First-principles data

r2SCAN+rVV10 run on Pd(001)/Si-ended La2SiO5(010) (X1 oxyorthosilicate type) (remark: this method failed a lab check: a work of adhesion's change between two substrates) finished: work of separation = 1.02 J/m2, work of adhesion (capped at twice the metal surface energy) = 1.02 J/m2, wetting angle θ = 121 deg
r2SCAN+rVV10 run on I4/mmm Ba4As2O(001) on I-42m Zr3GeO8(001) finished: work of separation = 0.71 J/m2, smallest cross-interface atomic separation = 2.67 angstrom, interface dipole = -1.23 eV